First-principles data

When Mn₂AlInN in #123 (in the Mn₂FeInN lattice) is calculated with SCAN (remark: doubtful: it relaxed to a cell whose proportions differ from the given one's by over 8%), the net magnetic moment μ is 1.40 Bohr magnetons per atom.
When V₂Pt₃S₄Se₆ in #156 is calculated with rev-vdW-DF2, the net magnetic moment μ is 0.16 Bohr magnetons per atom.
We ran r2SCAN on RbAmO₂F₂ in #166 and found that its net magnetic moment μ is 0.67 Bohr magnetons per atom.
We ran r2SCAN on Na₂CuF₄ in #14 and found that its net magnetic moment μ is 0.14 Bohr magnetons per atom.
When FeZn₇ in #225 is calculated with r2SCAN, the net magnetic moment μ is 0.31 Bohr magnetons per atom.
When PbFCl-type GdOCl (-1.5% strain applied along the [001] axis) is calculated with HSE06, the net magnetic moment μ is 2.33 Bohr magnetons per atom.
When TaCo6Cu in P4/mmm (+2% uniaxial strain along [001]) is calculated with r2SCAN, the net magnetic moment μ is 0.95 Bohr magnetons per atom.
We ran PBEsol on CrCu₃ in #139 and found that its net magnetic moment μ is 0.00 Bohr magnetons per atom.
When Co₂NiIr₂Al₅ in #1 (atomic ordering with Cm symmetry) is calculated with HSE06, the net magnetic moment μ is 0.23 Bohr magnetons per atom.
When Ba₄MgCr₅O₁₅ in #10 is calculated with PBE+U, the net magnetic moment μ is 0.40 Bohr magnetons per atom.
When TiCo₄Al₃ in #139 (at 12 GPa) is calculated with MGGAC, the net magnetic moment μ is 0.16 Bohr magnetons per atom.
We ran HSE06 on Lu2CrAlO6 in P4/mmm (remark: not the ground state) and found that its net magnetic moment μ is 0.30 Bohr magnetons per atom.
When Sr₃MgFe₂O₉ in #164 (under biaxial strain of -4.5% in the (0001) plane, other dimensions fixed) is calculated with LAK, the net magnetic moment μ is 0.00 Bohr magnetons per atom.
Experiment gives MnB2 (P6/mmm) a saturation moment per atom of 0.19 μB (per Mn atom, corrected for Mn3B4 impurity). When AlB2-type MnB2 in P6/mmm is calculated with r2SCAN (remark: not the ground state), the net magnetic moment μ is 0.95 Bohr magnetons per atom.
We ran r2SCAN on Eu₂MgZnAl₆ in #21 (under biaxial strain of +3% in the (100) plane, other dimensions fixed) and found that its net magnetic moment μ is 1.41 Bohr magnetons per atom.
When Bi₂RuAlO₆ in #148 (+1.5% biaxial strain parallel to (0001)) is calculated with PBEsol, the net magnetic moment μ is 0.10 Bohr magnetons per atom.
When KGdTe₄ in #125 is calculated with LDA+U, the net magnetic moment μ is 1.17 Bohr magnetons per atom.
We ran vdW-DF2 on RhNiPd4 in Amm2 and found that its net magnetic moment μ is 0.59 Bohr magnetons per atom.
We ran r2SCAN on CrPt₆Cu in #225 (at 4 GPa) and found that its net magnetic moment μ is 0.36 Bohr magnetons per atom.
We ran LDA on MoBr₄ in #12 (-0.8% strain applied along the [001] axis) and found that its net magnetic moment μ is 0.00 Bohr magnetons per atom.
We ran optB88-vdW on Cu₂WO₅ in #12 and found that its net magnetic moment μ is 0.00 Bohr magnetons per atom.
We ran PBEsol on KCdCrBr6 in P312 (+1% biaxial strain in the (0001) plane) and found that its net magnetic moment μ is 0.33 Bohr magnetons per atom.
We ran r2SCAN on Ni₅Al₃ in #156 and found that its net magnetic moment μ is 0.24 Bohr magnetons per atom.
Experiment gives Co (Fm-3m) a saturation moment per atom of 1.7 μB (fcc, approximate value). We ran rSCAN on face-centered cubic Co and found that its net magnetic moment μ is 1.82 Bohr magnetons per atom.